DFT results

Task: estimate the PBEsol result for Pd6SnTe2 [P-62m, no. 189].
Answer: lowest optical phonon at the zone centre (negative if imaginary) 52.01 cm⁻¹

Task: estimate the PBEsol result for MgAg3Ga3 [R-3, no. 148].
Answer: lowest optical phonon at the zone centre (negative if imaginary) 32.29 cm⁻¹